Computed values

compound  theory  C-H distance in the transition state (breaking bond) [Å]  magnitude of the transition state's imaginary frequency (rigid slab) [cm-1]  net Bader charge on the adsorbate in the transition state [e]  zero-point correction to the forward barrier [eV]
surface reaction CH₂CHCHO_ads → CH₂CHCO_ads + H_ads on single-crystal Ru(0001)  rev-vdW-DF2  1.51  698  -0.76  -0.14